Na₅P₃S₁₀ in C2 was studied in r2SCAN+rVV10, where its total magnetic moment per atom equals 0.00 μB/atom.
NaCuNiF6 in P-31c was studied in r2SCAN+U (remark: the magnetic order is undecided), where its total magnetic moment per atom equals 0.00 μB/atom.
Li2MgGeO4 in P2/c was studied in r²SCAN, where its total magnetic moment per atom equals 0.00 μB/atom.
Within r2SCAN+rVV10, Au₃Li₂CsS₃ in Pmma is found to have a total magnetic moment per atom of 0.00 μB/atom.